At the r2SCAN level, TiNb2Ga4 in I4/mmm shows an elastic stiffness C11 of 224 GPa, an elastic stiffness C12 of 113 GPa, an elastic stiffness C13 of 84.1 GPa, an elastic stiffness C33 of 239 GPa, an elastic stiffness C44 of 72.5 GPa and an elastic stiffness C66 of 138 GPa.
At the r2SCAN level, La2Rh5Ga4 in Fmmm shows a number of 5d electrons per lanthanum atom in filled states of 1.9, an occupied La 5d band center relative to the Fermi level of -2.65 eV, a number of 4f electrons per lanthanum atom in filled states of 0.2, an occupied La 4f band center relative to the Fermi level of -1.80 eV, a number of 4d electrons per rhodium atom in filled states of 8.4 and an occupied Rh 4d band center relative to the Fermi level of -2.38 eV.
According to HSE06, NbSc2LiN4 in Fmm2 has a calculated Eg of 1.6 eV.
At the r2SCAN+rVV10 level, AuBrF6 in P21 shows a pressure coefficient of the band gap dE_g/dP of -63.5 meV/GPa, a calculated volumetric deformation potential of the energy gap of 1.08 eV, a calculated V(∂Eg^dir/∂V) of 1.00 eV and a B of 17.1 GPa.
At the r2SCAN level, RhNbGe in P-6m2 shows a Fermi-level density of states of 0.28 per eV per atom.
According to r2SCAN, InAgCu3 in C2/m has a width of the hyperbolic region of 0.00 eV and a mean imaginary dielectric constant ε₂ due to interband transitions at wavelengths of 800 to 2500 nm of 56.
According to r2SCAN+rVV10 shifted to the HSE06 gap, C11H20N2O in P2_1 has a direct absorption edge (α = 1 μm⁻¹) of 6.00 eV, a calculated onset–gap separation (E_onset − E_gap) of 0.01 eV, a direct absorption edge (α = 10 μm⁻¹) of 6.16 eV, a direct optical absorption coefficient α at λ = 589 nm of 0.00 per μm and a η_max of an ideal 0.5 μm thick solar cell (direct transitions only) of 0.0 %.
At the r2SCAN+U level, Mn2LiKF6 in R3 shows an effective valence band density of states (300 K) of 2.6e+21 cm⁻³, an energy separation to the next valence band of the same spin of 0.00 eV and an absolute VBM↑–VBM↓ separation of 0.10 eV.